| Compound | Case | Functional | Energy change of the anion on relaxation from the neutral geometry [eV] |
|---|---|---|---|
| gaseous NiH(iPr-amd) | name: (N,N'-diisopropylacetamidinato)hydridonickel | ωB97M-V//ωB97X-D3(BJ) | -0.24 |